Computed values

CaLa₄Zn₅ (space group P4/mmm), (1 1 0) slab, t_film = 10.4 Å; vdW-DF2 (remark: doubtful: it includes the strain energy of another functional's geometry); surface energy 0.7 J/m²
MnFe (space group R3̄m); DFT (PBEsol); net magnetic moment 1.5 μB per atom
RuNi₃Si₈ (space group Fmmm); DFT (PBEsol); density of states within about 0.4 eV of the Fermi level 0.229 states/eV per atom
La5Ni5Cu2 (space group C2/m), Sr substituting for La (11-fold site), 1 in 15; DFT (PBEsol); substitution energy 0.9 eV
lutetium niobate (space group C2/m), (1 1 0) slab, t_film = 11.3 Å; N12; electron affinity 2.7 eV
MoW₂VSe₅Te₃ (space group Pm); r2SCAN+D3(BJ); mean distance from Mo to its 6 nearest neighbours 2.622 Å; mean distance from W to its 6 nearest neighbours 2.593 Å
Ti2NbCN2 (space group I4mm); PET-OMat-S (machine-learned potential); shear modulus (Hill average) 160.8 GPa; Young's modulus (Hill average) 400.0 GPa; elastic constant C11 498.1 GPa; elastic constant C12 191.9 GPa; elastic constant C13 133.5 GPa; elastic constant C33 442.2 GPa
Ti₅NbAl₂C₄ (space group P3m1), neutral titanium on the aluminum site (next to 6 Al, 3 Nb and 3 Ti), 48-atom supercell, elemental reference states; hybrid DFT (HSE06) (remark: doubtful: it includes the strain energy of another functional's geometry); formation energy 1.2 eV